First-principles data

Crystal	Case	Functional	Remark	Result
gaseous Cr(OH)2	name: dihydroxochromium	G0W0@ωB97X-D3(BJ)//ωB97X-D3(BJ)	not checked against measurements	E_B of occupied level 13 (numbered from the HOMO, degenerate levels grouped) 29.9 eV
gaseous Ta(SiCl3)Cl4	name: tetrachloro(trichlorosilyl)tantalum	G0W0@ωB97X-D3(BJ)//ωB97X-D3(BJ)	not checked against measurements	E_B of occupied level 13 (numbered from the HOMO, degenerate levels grouped) 15.3 eV; E_B of occupied level 14 (numbered from the HOMO, degenerate levels grouped) 17.8 eV; E_B of occupied level 15 (numbered from the HOMO, degenerate levels grouped) 25.0 eV; E_B of occupied level 16 (numbered from the HOMO, degenerate levels grouped) 25.6 eV; E_B of occupied level 17 (numbered from the HOMO, degenerate levels grouped) 26.6 eV
gaseous CuCl(SMe2)	name: chloro(dimethyl sulfide)copper	G0W0@ωB97X-D3(BJ)//ωB97X-D3(BJ)	not checked against measurements	E_B of occupied level 13 (numbered from the HOMO, degenerate levels grouped) 21.2 eV; E_B of occupied level 14 (numbered from the HOMO, degenerate levels grouped) 22.4 eV; E_B of occupied level 15 (numbered from the HOMO, degenerate levels grouped) 24.2 eV; E_B of occupied level 16 (numbered from the HOMO, degenerate levels grouped) 26.6 eV
gaseous Fe(CO)4(CNMe)	name: tetracarbonyl(methyl isocyanide)iron	G0W0@ωB97X-D3(BJ)//ωB97X-D3(BJ)	not checked against measurements	E_B of occupied level 13 (numbered from the HOMO, degenerate levels grouped) 19.3 eV; E_B of occupied level 14 (numbered from the HOMO, degenerate levels grouped) 25.5 eV; E_B of occupied level 15 (numbered from the HOMO, degenerate levels grouped) 30.5 eV; E_B of occupied level 16 (numbered from the HOMO, degenerate levels grouped) 34.2 eV